crystal  symmetry  case  method  remark  result
Sn₂Si₄C₃Ge₃  P3m1  +0.8% uniaxial strain along [1-100]  DFT (r2SCAN)  -  electronic DOS in a window of about ±0.4 eV centered on the Fermi energy 0.154 states/eV per atom
Ru₂Cu₅Al₅  R3  -1% biaxial strain in the (0001) plane  AM05  -  electronic DOS in a window of about ±0.4 eV centered on the Fermi energy 0.436 states/eV per atom
Nb₆CP₅  P2/m  -  revPBE  -  electronic DOS in a window of about ±0.4 eV centered on the Fermi energy 0.607 states/eV per atom
Ag₁₂Sn₃Sb  Pmm2  -1.5% uniaxial strain along [100]  revTPSS  doubtful  electronic DOS in a window of about ±0.4 eV centered on the Fermi energy 0.252 states/eV per atom
RuCoNi₂Ge₄  Pm  +3% biaxial strain in the (001) plane  optB86b-vdW  -  electronic DOS in a window of about ±0.4 eV centered on the Fermi energy 0.469 states/eV per atom
In₃Al₃N₄As₂  P3m1  +1.5% biaxial strain in the (0001) plane  LAK  -  electronic DOS in a window of about ±0.4 eV centered on the Fermi energy 0.040 states/eV per atom
GaB3N2P2  Cm  +2% biaxial strain in the (001) plane, other dimensions held  PBE+D3(BJ)  -  electronic DOS in a window of about ±0.4 eV centered on the Fermi energy 0.097 states/eV per atom; E_strained − E_unstrained 9.613 meV per atom; mean in-plane stress σ∥ (positive = tensile) 6.705 GPa
HfNiSi₄  P2/c  at 12 GPa  DFT-PBEsol  -  electronic DOS in a window of about ±0.4 eV centered on the Fermi energy 0.370 states/eV per atom